* YCrO3 (C2/c): r²SCAN+U shifted to the HSE06 gap onset of direct absorption at 1 per μm 4.67 eV, calculated onset above band gap 0.46 eV, onset of direct absorption at 10 per μm 5.22 eV, direct absorption at 589 nm 0.00 per μm, efficiency of an ideal solar cell 0.5 μm thick by direct absorption 0.0 %
* C14H8Ag2N8 (P-1): r²SCAN+rVV10 elastic constant (C45) 0.9 GPa, elastic constant (C46) -1.2 GPa, elastic constant (C56) -0.5 GPa
* Cs4KH3F2 (Immm): DFT-HSE06 calculated least direct gap 3.90 eV, calculated band gap with spin-orbit coupling 3.83 eV
* NbV2Pt (P4_2/mmc): DFT-r2SCAN mean Bader basin volume (Nb) 14.2 Å³, mean Bader basin volume (V) 11.7 Å³, mean Bader basin volume (Pt) 23.3 Å³